Simulation summary

| formula | symmetry | system | lab value | functional | remark | result |
|---|---|---|---|---|---|---|
| AlCoMn | P4/nmm, no. 129 | - | - | r²SCAN | - | average volume per atom 11.4 A^3/atom |
| MoW2(110) surface | I4/mmm, no. 139 | 11.1-Å-thick slab | - | r²SCAN | - | electron work function 4.73 eV |
| MgBi2O6 | P42/mnm | Au substituting for Bi, 1 in 8 | undoped MgBi2O6 (P42/mnm): optical gap 1.8 eV (diffuse reflectance) | PBE0-1/3 | - | calculated largest spacing between adjacent energy levels near the Fermi level 3.156 eV; calculated occupied-unoccupied gap 3.156 eV |
| PtMn2Ge | P4/mmm, no. 123 | point defect Zn_Ge, 1 of 8 replaced | - | GGA-PBEsol | - | substitutional energy 0.40 eV |
| AlB2-type chromium diboride | - | - | - | r²SCAN | - | net magnetic moment μ 0.64 μB/atom |
| Ti4La3CaO12 | Pm, no. 6 | point defect S_O (site 7 of 8), 1 of 24 replaced | - | r²SCAN | - | a-axis length 5.600 Å; unit cell dimension b 7.845 Å; c-axis lattice parameter 5.649 Å; mean distance between the dopant and its 2 nearest neighbours 2.240 Å; volumetric strain based on volume per atom 3.127 % |
| ZnAuPdSc | F-43m, no. 216 | neutral point defect Sc_Pd, 32-atom supercell, referenced to the pure elements | - | r²SCAN | - | ΔEf 1.43 eV |
| In2GaP2As | I-4m2 | (100) surface, 4.1 Å film | - | HSE | - | calculated bandgap 1.96 eV |
| SrLa2Ag | P4mm | - | - | PBEsol+D3(BJ) | - | density of electronic states g(E) within roughly 0.4 eV on either side of the Fermi level 1.228 states/eV per atom |
| stannite copper cadmium germanium selenide | I-42m, no. 121 | - | - | r²SCAN | - | median energy of optical transitions 2.963 eV |
| SnIn2S(110) surface | I-42d, no. 122 | 8.8-Å-thick slab | - | GGA-PBEsol | - | calculated lowest direct band-gap energy E_dir 0.721 eV |
| HfZr4Se10 | C2/m | neutral Se vacancy (site 3 of 5), 30-atom cell | - | r2SCAN+D3(BJ) | doubtful: the moment doesn't fit the electron count, so bands are partly filled on this k-mesh | net spin magnetic moment per cell 1.098 Bohr magnetons; maximum spin magnetic moment on a single atom 0.280 Bohr magnetons |